scalar-relativistic MP2 run on isolated neutral H–Ir atom pair, lowest electronic state found, relative to the separate atoms (remark: not checked against measurements) finished: V(r = 0.07 Å) = 8345.8 eV, V(r = 0.1 Å) = 4749.3 eV, V(r = 0.125 Å) = 3247.1 eV, V(r = 0.15 Å) = 2320.1 eV, V(r = 0.2 Å) = 1286.3 eV, V(r = 0.25 Å) = 782.0 eV
HSE06 ΔSCF on r2SCAN geometries run on amorphous In-Ga-Zn-O (In:Ga:Zn = 1:3:6), O atom (neighbours Zn at 1.97 Å (which has 4 O), Zn at 2.00 Å (4 O), In at 2.03 Å (5 O); 2.81 Å from the defect) at an O vacancy (charge 0; the missing O was bonded to 1 In, 2 Ga and 1 Zn; nearest metals Ga at 1.6 Å, Ga at 1.7 Å, Zn at 1.8 Å, In at 2.8 Å and Ga at 3.2 Å) (remark: not checked against measurements; a learned potential made the glass) finished: O 1s binding energy relative to the average for oxygen in the defect-free film = -0.70 eV
HSE06-D3(BJ)//r2SCAN+rVV10 run on beta-Si₃N₄ (0001) surface, 6.0 NH₂/nm² + 6.0 NH/nm², reaction N-GaMe2* + NH3 → N-GaMe(NH2)* + CH4 (co-reactant's ligand exchange; following N-H* + GaMe3 → N-GaMe2* + CH4; the grafted Ga is bonded to one N and one NH2 of the surface), 1.50 nm² cell (remark: r2SCAN+rVV10 missed its lab check on barriers) finished: activation barrier from the adsorbed state = 1.69 eV, apparent activation energy (TS relative to the separated reactants) = 1.23 eV, backward barrier from an intermediate = 2.00 eV
r2SCAN+rVV10//rev-vdW-DF2 run on MoO(NH)_ads → MoO_ads + NH_ads on Mo₂N(001) (β phase, Mo/N surface termination) (remark: the same calculation in rev-vdW-DF2 missed its lab check) finished: forward barrier E_a,fwd, referenced to the adsorbed reactant = 1.83 eV
LAK on r2SCAN geometries run on amorphous In-Ga-Zn-O (In:Ga:Zn = 3:2:1), Ga atom (bonded to 4 O; 3.95 Å from the defect) at interstitial H (charge -1; as a hydroxyl; nearest metals Zn at 2.5 Å, Ga at 2.5 Å, In at 2.7 Å, In at 2.8 Å and Ga at 3.0 Å) (remark: such values missed their lab check; a learned potential made the glass; metals trap two of the electrons, and in HSE06 such forms are almost never as stable as charge +1) finished: ⁷¹Ga NMR quadrupolar coupling parameter C_Q = -8.7 MHz
r²SCAN run on Cu [Fm3̄m], substitutional-interstitial Si-O pair (Si on the Cu site), 108-site supercell, 3.28 Å apart, sharing 3 host neighbours, O beside 6 Cu finished: excess relaxation volume of the pair over the two separated defects combined = -0.1 Å3, greatest distance moved by a host atom = 0.21 Å, partial charge on silicon from Bader analysis = 0.09 e, d_min(Si-Cu) = 2.46 Å, off-center displacement of Si = 0.12 Å, partial charge on oxygen from Bader analysis = -1.15 e
PBEsol ΔSCF on r2SCAN+rVV10 geometries run on structurally distorted (100)-oriented cubic TaN with a bare surface, C atom (in C3H5O2; bonded to 2 H and 2 C) of reacted EtCOOH (split into C3H5O2 (on Ta) and H (on Ta)), coverage 0.65 per nm² (remark: its lab check passed, but had no case like this; the thin slab distorts; the surface is metastable, as it has a lower form; the slab is probably too thin, so it may be 0.4 eV off; other products may be lower; the hole is probably overscreened in this small cell) finished: binding energy E_b of the carbon 1s level with respect to the Fermi energy after calibration to one experimental line = 286.26 eV
PBEsol on rescaled r2SCAN geometries run on Ag [Fm3̄m], H at a vacancy trap site (remark: not checked against measurements) finished: log10 of the vacancy concentration per host atom required to trap 50% of the H at 100 °C = -2.8, log10 of the vacancy concentration per host atom required to trap 50% of the H at 400 °C = -1.8, log10 of the vacancy concentration per host atom required to trap 50% of the H at 800 °C = -1.3
PBEsol run on polar Pca2₁ phase of Hf₀.₅Zr₀.₅O₂ with 12.5 cat.% Sn, stress-free, one quasi-random Hf14Zr14Sn4O64 cell finished: ε_r^S (static, mean) = 24.2, static dielectric constant for E ∥ a (long axis), clamped cell = 20.4, ε_22^S (static) = 26.1, κ along the polar axis c (static, fixed strain) = 26.2
r2SCAN+rVV10 on rev-vdW-DF2 geometries run on bare Co(0001), ordered monolayer of the phosphonic acid C6H7O3P (R-PO(OH)2 → RPO3* + H2, R = phenyl), 3.81 molecules per nm², 2 per cell (remark: not checked against measurements; uncertain by about 0.2 μB) finished: change in slab spin moment due to the molecular overlayer (ferromagnetic state) = 0.7 μB per molecule
PBEsol on HSE06 geometries run on ordered Hf₀.₅Zr₀.₅O₂ [Pc], V_Hf defect, polar orthorhombic phase, Hf and Zr in alternate (001) planes, charge -3, spin 1/2, about C1 symmetry, nucleus: Zr with 7 O at 2.03 to 2.31 Å, 4.14 Å from the atom with the most spin (remark: this charge is never the stable one; the isotropic part lacks core polarization) finished: ⁹¹Zr dipolar hyperfine term T (A∥ = a_iso + 2T) = -4.56 MHz
PBEsol + Boltzmann transport with a constant mean free path run on Pd3Si [Pnma], r2SCAN structure, axes c < a < b (remark: not checked against measurements) finished: three-axis average of the transverse orbital MR at a field-mean free path product of 100 T nm = 3.0 %, three-axis average of the transverse orbital MR at a field-mean free path product of 1000 T nm = 79 %, longitudinal orbital MR (three-axis average, field × mean free path = 100 T nm) = 1.7 %, longitudinal orbital MR (three-axis average, field × mean free path = 1000 T nm) = 28 %
DD-r2SCAN run on diamond cubic Si [Fd3̄m], Ge_Si–V_Si pair, in the lowest form on its migration path (remark: a rival form or path lies close; the same calculation in r2SCAN missed its lab check) finished: relaxation volume ΔV_rel of the 0 charge state = -18.4 Å3
rev-vdW-DF2 on r2SCAN+rVV10 geometries run on one Li atom on free-standing monolayer h-BN with a divacancy (remark: not checked against measurements; leaving the opening costs more) finished: energy barrier for passing through the monolayer from the landing site = 0.50 eV
transition-state theory on ωB97M-V//r2SCAN+rVV10 run on amorphous Al₂O₃ with 7.2 OH/nm², Mo(CO)6 adsorbed on a full inhibitor layer of isopropanol (bound by iPrOH + OH* → C3H7O* + H2O; 3.6 per nm²), 1.11 nm² cell (remark: not checked against measurements; one patch of a glass that a learned potential made; the slab has a lower form; with estimated vibrations) finished: activation energy of non-dissociative desorption at 250 °C (Arrhenius) = 0.47 eV, log10[k_des,mol (s⁻¹)] at 150 °C = 10.8, log10[k_des,mol (s⁻¹)] at 250 °C = 11.9, log10[k_des,mol (s⁻¹)] at 350 °C = 12.6
LDA run on Hf₀.₂₅Zr₀.₇₅O₂, polar orthorhombic Pca21 structure, O sublattice 4.69% vacant with no charge compensation, stress-free, one quasi-random Zr24Hf8O61 cell, single domain, axis 1 the long one and 3 along the polarization as counted from fluorite (remark: not checked against measurements) finished: elastic stiffness constant C11 = 390 GPa, elastic stiffness constant C22 = 369 GPa, elastic stiffness constant C33 = 310 GPa, elastic stiffness constant C23 = 120 GPa, elastic stiffness constant C13 = 124 GPa, elastic stiffness constant C12 = 167 GPa
PBE0-D3(BJ) run on the gas-phase reaction SiF(NMe2)3 → SiF(NMe2)2 + NMe2 finished: Si-N bond length to the leaving ligand in the reactant = 1.701 Å, total Wiberg-Mayer bond index to the leaving ligand = 0.84, relaxed force constant of the bond that breaks = 456 N/m, net charge on the dissociating ligand in the undissociated reactant from Bader analysis = -0.78 e, electronic bond dissociation energy without fragment relaxation = 423 kJ mol⁻¹
r2SCAN+rVV10 run on amorphous SiO₂ with 4.1 OH/nm², reaction O-[C3H9Si]* + RuCp2 → O-Ru(C5H5)* + [C3H9Si]C5H5 (RuCp2 = bis(cyclopentadienyl)ruthenium) at a full inhibitor layer of (dimethylamino)trimethylsilane (bound by SiMe3(NMe2) + H* → SiC3H9* + C2H7N; 2.8 per nm²), less one molecule per cell,, 1.45 nm² cell (remark: not checked against measurements; one patch of a glass that a learned potential made; the slab has a lower form) finished: final-state energy with products adsorbed, relative to reactants at infinite separation = 2.09 eV, overall energy change of reaction from isolated reactants to isolated products = 3.17 eV
RPBE//rev-vdW-DF2 run on SiClI3 adsorbed on Si-terminated ZrSi2(021) (axes c < a < b) (remark: the same calculation in rev-vdW-DF2 missed its lab check; some starts fell apart, so it may be short-lived) finished: adsorbate binding energy (negative = attractive) = 0.65 eV, formation energy ΔE_f with respect to gaseous HCl, SiH₄, HI and H₂ = -1.75 eV
LDA on r2SCAN geometries run on GaSb [F4̄3m], shear displacement of 1/2[11̄0] across the (111) slip plane, in the shuffle set (remark: not checked against measurements) finished: γ_usf, relaxed parallel as well as perpendicular to the slip plane = 814 mJ/m²
B2GP-PLYP-D3(BJ)//ωB97X-D3(BJ) run on the gas-phase ion-pair formation e⁻ + AsCl2(NCO) → AsCl(NCO)⁺ + Cl⁻ + e⁻ (remark: not checked against measurements) finished: thermochemical reaction threshold ΔE(0 K) = 7.93 eV
ωB97M-V//ωB97X-D3(BJ) run on gas-phase dissociation Ru(allyl)2(cod) → Ru(allyl)(cod) + allyl, cod: 1,5-cyclooctadiene (remark: not checked against measurements) finished: BDE(0 K) = 2.46 eV
r2SCAN+rVV10 run on Ni/InSe monolayer with one upper-face Se monovacancy (one Ni atom, no substrate), where it lands from above, in a periodic sheet of 63 atoms finished: top filled electronic level, measured from the vacuum level on the side where the atom sits = -5.81 eV, LUMO energy referenced to vacuum at the atom-bearing face = -4.38 eV
r²SCAN run on interstitial C at the coincidence interface of RuAl(110) with Ti-terminated TiN(111), one solute atom per 1.64 nm², matched at 13:21 surface cells, rotated by 11.3°, TiN strained by 1.7% and -1.2% (remark: this method missed its lab check; an idealized interface, with no sites tried inside the TiN; the conductor would break within itself first) finished: free-surface minus interface segregation energy per solute atom (Rice-Wang, negative = embrittling), with the solute on the RuAl fracture surface = 0.68 eV, change in work of separation per unit area, solute on the RuAl fracture surface = 0.07 J/m2
r2SCAN+rVV10//rev-vdW-DF2 run on the reaction Al(CH3CH(CH2)CH3)F2* → Al(CH3CH(CH2)CH3)F* + F* on Al/Co-terminated CoAl(110) (remark: the same calculation in rev-vdW-DF2 missed its lab check; the slab's lower magnetic state isn't used; the top lies below the separated reactants or products) finished: forward barrier E_a,fwd, referenced to the adsorbed reactant = 0.53 eV, saddle-point energy with respect to the gaseous reactant = -1.53 eV
ωB97X-D3(BJ) run on gaseous MoCl(CO)5⁺, triplet, cation of: pentacarbonylchloromolybdenum finished: d(Mo–Cl) = 2.280 Å, smallest molybdenum–carbon internuclear separation (central atom to ligand) = 2.136 Å, maximum centre-to-ligand Mo–C distance = 2.189 Å, smallest C–Mo–C valence angle = 90 degrees, widest angle at molybdenum between two Mo–C bonds = 179 degrees, smallest carbon–molybdenum–chlorine angle = 89 degrees
r2SCAN with HSE06 band edges run on monoclinic HfO₂, Crᵢ defect (remark: a lower state may be missing; less sure for a partly filled d or f shell; a charge may not be stable; the host's gap may be too narrow) finished: double acceptor level (2-/-) above E_v = 5.43 eV, double acceptor level (2-/-) below E_c = 0.25 eV
r²SCAN run on Cl on O's site in amorphous Ga-Zn oxide (Ga:Zn = 1:2), at an O site originally bonded to Zn at 1.90 Å, Zn at 1.92 Å, Zn at 1.95 Å, Zn at 2.04 Å (remark: a learned potential made the glass; not checked against measurements; one site in one model; includes a lasting rearrangement of the glass) finished: transition level (-/+) below E_c = -0.65 eV
r2SCAN+rVV10 run on wurtzite AlN alloyed with Zn and V at 8.33% and 4.17% of the cation sites, respectively, stress-free, one quasi-random Al42Zn4V2N48 cell finished: Al effective coordination number = 4.0, average length of bonds to Al = 1.888 Å, Zn effective coordination number = 3.9, average length of bonds to Zn = 2.014 Å, V effective coordination number = 3.9, average length of bonds to V = 1.817 Å
r2SCAN+rVV10 run on Mo(110) whose terrace holds 0.9 F atoms per nm², etch step *Mo + *F → MoF(g) (the Mo is an adatom, and takes F from the terrace), 1.12 nm² cell finished: change in zero-point energy from initial state to transition state = -0.01 eV
PBEsol + Boltzmann transport with a constant mean free path run on YCuAs₂ [P4/nmm], r2SCAN structure (remark: the same calculation in r2SCAN missed its lab check; the mean Hall coefficient's sign depends on the scattering that is assumed; so anisotropic that a polycrystal's value can lie far from the mean) finished: ordinary R_H at 295 K (H ∥ a, low-field limit, negative if electron-like) = 1.31 ×10⁻¹⁰ m³/C, ordinary weak-field Hall coefficient at 295 K with the field along the c axis (negative for electron-like carriers) = 2.31 ×10⁻¹⁰ m³/C, low-field ordinary Hall constant at 295 K, averaged over field directions (positive if hole-like) = 1.64 ×10⁻¹⁰ m³/C
r2SCAN+rVV10//rev-vdW-DF2 run on sublimation 1/2 Mn2(C4H14NSi2)4(s) → MnC8H28N2Si4(g) (C4H14NSi2 has SMILES C[SiH](C)[N-][SiH](C)C), molecular crystal, space group P-1, 1 formula unit per primitive cell (remark: the same calculation in rev-vdW-DF2 missed its lab check on differences between like compounds; the crystal's bond lengths may be wrong, to judge by measurements) finished: sublimation energy excluding zero-point and thermal contributions = 183.6 kJ mol⁻¹, enthalpy of sublimation at 298 K, estimated as the static sublimation energy minus 2RT = 178.6 kJ mol⁻¹